DFT results

Crystal & System & Functional & Remark & Result \\
\hline
non-crystalline Ga-Zn oxide of metal composition Ga:Zn = 2:1 & O vacancy (charge +1; the missing O was bonded to 3 Ga; nearest metals Ga at 1.6 Å, Ga at 2.1 Å, Ga at 2.2 Å, Ga at 3.1 Å and Zn at 3.3 Å) & r2SCAN meta-GGA & not checked against measurements; a learned potential made the glass; this form is never the stable one in HSE06 & square root of the second central moment of the full EPR spectrum due to In, Ga and H hyperfine interactions 87.8 mT; residual In, Ga and H hyperfine-induced ESR width without the dominant nucleus (SD of the full spectrum about its centre) 10.6 mT; normalized participation ratio of the spin density (~170-atom cell) 0.036 \\
reaction SiH3CH3* → SiH2CH3* + H* on Ni-terminated δ-Ni2Si(100) (axes b < a < c) precovered with 2.9 PF3 per nm² & slab area 1.05 × 10⁻¹⁴ cm² per cell & harmonic transition-state theory on RPBE//rev-vdW-DF2 & it may split as it lands; the layer rearranges into a higher form than its reference, and a lower one may exist & log10(k1/s⁻¹), forward step, T = 200 °C 8.5; log10(k1/s⁻¹), forward step, T = 300 °C 9.4; log10(k1/s⁻¹), forward step, T = 400 °C 10.0 \\